| formula | space group | case | theory | remark | energy of formation [eV] |
|---|---|---|---|---|---|
| Pt2S3Se3Ta | P3m1 | neutral Ta monovacancy, pure-element reservoirs, 36-atom supercell | optB88-vdW | doubtful: it includes the strain energy of another functional's geometry | 3.13 |
| InKP | C2/m | neutral In monovacancy, pure-element reservoirs, 36-atom supercell | GGA-PBEsol | - | 2.53 |
| GePtSc | Pnma | neutral Pt-on-Ge antisite defect, pure-element reservoirs, 24-atom supercell | GGA-PBEsol | - | 0.71 |
| AgTe8V4 | I-4m2 | neutral vanadium self-interstitial, pure-element reservoirs, 26-atom supercell | SevenNet-l3i5 (machine-learned potential) | - | 0.97 |
| Al2NbPd9 | P4/mmm | neutral Nb monovacancy, pure-element reservoirs, 48-atom supercell | HSE | doubtful: it includes the strain energy of another functional's geometry | 2.83 |
| PdS4Zr2 | I41/amd | neutral Zr-on-Pd antisite defect, pure-element reservoirs, 28-atom supercell | HSE | doubtful: it includes the strain energy of another functional's geometry | -0.47 |
| Ge8S3Te5 | Pm | neutral Ge-on-Te antisite defect (site 1 of 5), pure-element reservoirs, 32-atom supercell | LDA | doubtful: it includes the strain energy of another functional's geometry | 1.30 |
| AgCuGa | P-6m2 | neutral Ag-on-Cu antisite defect, pure-element reservoirs, 36-atom supercell | HSE | doubtful: it includes the strain energy of another functional's geometry | 0.24 |
| Ge3HfO8 | C2/m | neutral H interstitial, pure-element reservoirs, 36-atom supercell | r²SCAN | - | 1.69 |
| Al2C5Hf2Si2 | R3m | neutral Al-on-Hf antisite defect (6-fold site), pure-element reservoirs, 44-atom supercell | HSE | doubtful: it includes the strain energy of another functional's geometry | 2.97 |
| AsGa5InSb5 | P2 | neutral As-on-Sb antisite defect (site 2 of 3), pure-element reservoirs, 24-atom supercell | r²SCAN | - | -0.16 |
| AgBaO2 | P4/mmm | neutral Ag monovacancy, pure-element reservoirs, 32-atom supercell | mBEEF | doubtful: it includes the strain energy of another functional's geometry | 0.49 |